Crystal & Symmetry & Case & Method & Remark & Result \\
\hline
In₂GeSe & #122 & conduction electrons & HSE06 + SOC & - & Seebeck coefficient (1e+18 cm⁻³ doping, 300 K) -109 μV/K; Seebeck coefficient (1e+19 cm⁻³ doping, 300 K) -35 μV/K \\
Sr₄MgSi₂N₆ & #70 & hole transport & HSE06 + SOC & - & Seebeck coefficient (1e+18 cm⁻³ doping, 300 K) 675 μV/K; Seebeck coefficient (1e+19 cm⁻³ doping, 300 K) 477 μV/K; Seebeck coefficient (1e+20 cm⁻³ doping, 300 K) 278 μV/K; Seebeck coefficient (1e+21 cm⁻³ doping, 300 K) 81 μV/K \\
AgBS₂ & #161 & conduction electrons & HSE06 + SOC & - & Seebeck coefficient (1e+18 cm⁻³ doping, 300 K) -665 μV/K; Seebeck coefficient (1e+19 cm⁻³ doping, 300 K) -467 μV/K; Seebeck coefficient (1e+20 cm⁻³ doping, 300 K) -272 μV/K; Seebeck coefficient (1e+21 cm⁻³ doping, 300 K) -100 μV/K \\
BiZnO₃ & #146 & hole transport & HSE06 + SOC & - & Seebeck coefficient (1e+18 cm⁻³ doping, 300 K) 708 μV/K; Seebeck coefficient (1e+19 cm⁻³ doping, 300 K) 509 μV/K; Seebeck coefficient (1e+20 cm⁻³ doping, 300 K) 311 μV/K; Seebeck coefficient (1e+21 cm⁻³ doping, 300 K) 118 μV/K \\
Ba2ZnBi2 & Ibam & electrons & HSE06 + SOC & - & Seebeck coefficient (1e+18 cm⁻³ doping, 300 K) 21 μV/K; Seebeck coefficient (1e+19 cm⁻³ doping, 300 K) 14 μV/K; Seebeck coefficient (1e+20 cm⁻³ doping, 300 K) -52 μV/K; Seebeck coefficient (1e+21 cm⁻³ doping, 300 K) -33 μV/K \\
Ga2Te3 & Imm2 & holes & HSE06 + SOC & - & Seebeck coefficient (1e+18 cm⁻³ doping, 300 K) 519 μV/K; Seebeck coefficient (1e+19 cm⁻³ doping, 300 K) 324 μV/K; Seebeck coefficient (1e+20 cm⁻³ doping, 300 K) 142 μV/K; Seebeck coefficient (1e+21 cm⁻³ doping, 300 K) 22 μV/K \\
2H β-gallium selenide & - & hole transport & HSE06 + SOC & - & Seebeck coefficient (1e+18 cm⁻³ doping, 300 K) 431 μV/K; Seebeck coefficient (1e+19 cm⁻³ doping, 300 K) 238 μV/K; Seebeck coefficient (1e+20 cm⁻³ doping, 300 K) 84 μV/K; Seebeck coefficient (1e+21 cm⁻³ doping, 300 K) 6 μV/K \\
Pt₂Ge₃ & #62 & hole transport & r2SCAN + SOC & The undoped crystal's own electrons and holes change the coefficient by 10 μV/K or more up to 10²¹ per cm³ at 300 K, up to 10²¹ at 600 K and up to 10²¹ at 900 K, and the second set's often at heavier doping and lower temperature too. Those values, of which some even have their sign reversed, hang on the overlap, and on giving electrons and holes the same relaxation time & Seebeck coefficient (1e+18 cm⁻³ doping, 300 K) -3 μV/K; Seebeck coefficient (1e+19 cm⁻³ doping, 300 K) -3 μV/K; Seebeck coefficient (1e+20 cm⁻³ doping, 300 K) -3 μV/K; Seebeck coefficient (1e+21 cm⁻³ doping, 300 K) -1 μV/K \\
MgHfN₂ & #166 & hole transport & r2SCAN + SOC & - & Seebeck coefficient (1e+18 cm⁻³ doping, 300 K) 526 μV/K; Seebeck coefficient (1e+19 cm⁻³ doping, 300 K) 338 μV/K; Seebeck coefficient (1e+20 cm⁻³ doping, 300 K) 195 μV/K; Seebeck coefficient (1e+21 cm⁻³ doping, 300 K) 80 μV/K \\
Ba3Zn2As4 & C2/m & electrons & r2SCAN + SOC & The undoped crystal's own electrons and holes change the coefficient by 10 μV/K or more up to 10²⁰ per cm³ at 300 K, up to 10²⁰ at 600 K and up to 10²⁰ at 900 K, and the second set's often at heavier doping and lower temperature too. Those values hang on the overlap, and on giving electrons and holes the same relaxation time. r2SCAN can close a real gap. HSE06 gives these bands no gap & Seebeck coefficient (1e+18 cm⁻³ doping, 300 K) -9 μV/K; Seebeck coefficient (1e+19 cm⁻³ doping, 300 K) -13 μV/K; Seebeck coefficient (1e+20 cm⁻³ doping, 300 K) -39 μV/K; Seebeck coefficient (1e+21 cm⁻³ doping, 300 K) -12 μV/K \\
lithium tetrachlorogallate & #14 & conduction electrons & HSE06 + SOC & - & Seebeck coefficient (1e+18 cm⁻³ doping, 300 K) -434 μV/K; Seebeck coefficient (1e+19 cm⁻³ doping, 300 K) -241 μV/K; Seebeck coefficient (1e+20 cm⁻³ doping, 300 K) -86 μV/K; Seebeck coefficient (1e+21 cm⁻³ doping, 300 K) -21 μV/K \\
HfTiSe₄ & #10 & conduction electrons & r2SCAN + SOC & The undoped crystal's own electrons and holes change the coefficient by 10 μV/K or more up to 10²⁰ per cm³ at 300 K, up to 10²⁰ at 600 K and up to 10²¹ at 900 K, and the second set's often at heavier doping and lower temperature too. Those values, of which some even have their sign reversed, hang on the overlap, and on giving electrons and holes the same relaxation time. r2SCAN can close a real gap. HSE06 gives these bands a gap of 0.27 eV & Seebeck coefficient (1e+18 cm⁻³ doping, 300 K) 8 μV/K; Seebeck coefficient (1e+19 cm⁻³ doping, 300 K) -7 μV/K; Seebeck coefficient (1e+20 cm⁻³ doping, 300 K) -96 μV/K; Seebeck coefficient (1e+21 cm⁻³ doping, 300 K) -80 μV/K \\
half-Heusler MgCuBi & #216 & conduction electrons & HSE06 + SOC & - & Seebeck coefficient (1e+18 cm⁻³ doping, 300 K) -3 μV/K; Seebeck coefficient (1e+19 cm⁻³ doping, 300 K) -3 μV/K; Seebeck coefficient (1e+20 cm⁻³ doping, 300 K) -3 μV/K; Seebeck coefficient (1e+21 cm⁻³ doping, 300 K) -4 μV/K \\
BaSrAg₂P₂ & #164 & conduction electrons & HSE06 + SOC & - & Seebeck coefficient (1e+18 cm⁻³ doping, 300 K) -628 μV/K; Seebeck coefficient (1e+19 cm⁻³ doping, 300 K) -430 μV/K; Seebeck coefficient (1e+20 cm⁻³ doping, 300 K) -232 μV/K; Seebeck coefficient (1e+21 cm⁻³ doping, 300 K) -56 μV/K \\
Se₂S & #5 & hole transport & r2SCAN + SOC & - & Seebeck coefficient (1e+18 cm⁻³ doping, 300 K) 610 μV/K; Seebeck coefficient (1e+19 cm⁻³ doping, 300 K) 412 μV/K; Seebeck coefficient (1e+20 cm⁻³ doping, 300 K) 218 μV/K; Seebeck coefficient (1e+21 cm⁻³ doping, 300 K) 62 μV/K \\
Ge4SiS6 & Cc & holes & r2SCAN + SOC & - & Seebeck coefficient (1e+18 cm⁻³ doping, 300 K) 584 μV/K; Seebeck coefficient (1e+19 cm⁻³ doping, 300 K) 387 μV/K; Seebeck coefficient (1e+20 cm⁻³ doping, 300 K) 202 μV/K; Seebeck coefficient (1e+21 cm⁻³ doping, 300 K) 53 μV/K \\
Ba₃TiO₅ & #140 & hole transport & r2SCAN + SOC & - & Seebeck coefficient (1e+18 cm⁻³ doping, 300 K) 730 μV/K; Seebeck coefficient (1e+19 cm⁻³ doping, 300 K) 532 μV/K; Seebeck coefficient (1e+20 cm⁻³ doping, 300 K) 337 μV/K; Seebeck coefficient (1e+21 cm⁻³ doping, 300 K) 155 μV/K \\
Pt₂GeO₆ & #12 & hole transport & r2SCAN + SOC & - & Seebeck coefficient (1e+18 cm⁻³ doping, 300 K) 696 μV/K; Seebeck coefficient (1e+19 cm⁻³ doping, 300 K) 497 μV/K; Seebeck coefficient (1e+20 cm⁻³ doping, 300 K) 301 μV/K; Seebeck coefficient (1e+21 cm⁻³ doping, 300 K) 124 μV/K \\
AgTeSe₃ & #12 & conduction electrons & HSE06 + SOC & - & Seebeck coefficient (1e+18 cm⁻³ doping, 300 K) -283 μV/K; Seebeck coefficient (1e+19 cm⁻³ doping, 300 K) -166 μV/K; Seebeck coefficient (1e+20 cm⁻³ doping, 300 K) -71 μV/K; Seebeck coefficient (1e+21 cm⁻³ doping, 300 K) -16 μV/K \\
ZnSnF6 & R-3 & holes & HSE06 + SOC & - & Seebeck coefficient (1e+18 cm⁻³ doping, 300 K) 780 μV/K; Seebeck coefficient (1e+19 cm⁻³ doping, 300 K) 582 μV/K; Seebeck coefficient (1e+20 cm⁻³ doping, 300 K) 384 μV/K; Seebeck coefficient (1e+21 cm⁻³ doping, 300 K) 185 μV/K \\
Cu2InBSe4 & I-4 & holes & r2SCAN + SOC & The undoped crystal's own electrons and holes change the coefficient by 10 μV/K or more up to 10¹⁸ per cm³ at 900 K, and the second set's often at heavier doping and lower temperature too. Those values hang on the gap, and on giving electrons and holes the same relaxation time. r2SCAN usually makes a gap too narrow. HSE06 gives these bands a gap of 1.63 eV & Seebeck coefficient (1e+18 cm⁻³ doping, 300 K) 604 μV/K; Seebeck coefficient (1e+19 cm⁻³ doping, 300 K) 408 μV/K; Seebeck coefficient (1e+20 cm⁻³ doping, 300 K) 226 μV/K; Seebeck coefficient (1e+21 cm⁻³ doping, 300 K) 100 μV/K \\
BiAuOS & C2/m & holes & HSE06 + SOC & - & Seebeck coefficient (1e+18 cm⁻³ doping, 300 K) 114 μV/K; Seebeck coefficient (1e+19 cm⁻³ doping, 300 K) 205 μV/K; Seebeck coefficient (1e+20 cm⁻³ doping, 300 K) 90 μV/K; Seebeck coefficient (1e+21 cm⁻³ doping, 300 K) 26 μV/K \\
Cu₃SbS₃ & #19 & hole transport & r2SCAN + SOC & The undoped crystal's own electrons and holes change the coefficient by 10 μV/K or more up to 10¹⁸ per cm³ at 900 K, and the second set's often at heavier doping and lower temperature too. Those values hang on the gap, and on giving electrons and holes the same relaxation time. r2SCAN usually makes a gap too narrow. HSE06 gives these bands a gap of 1.93 eV & Seebeck coefficient (1e+18 cm⁻³ doping, 300 K) 549 μV/K; Seebeck coefficient (1e+19 cm⁻³ doping, 300 K) 354 μV/K; Seebeck coefficient (1e+20 cm⁻³ doping, 300 K) 184 μV/K; Seebeck coefficient (1e+21 cm⁻³ doping, 300 K) 81 μV/K \\
BaSr₃Sb₂O & #107 & conduction electrons & HSE06 + SOC & - & Seebeck coefficient (1e+18 cm⁻³ doping, 300 K) -335 μV/K; Seebeck coefficient (1e+19 cm⁻³ doping, 300 K) -153 μV/K; Seebeck coefficient (1e+20 cm⁻³ doping, 300 K) -45 μV/K \\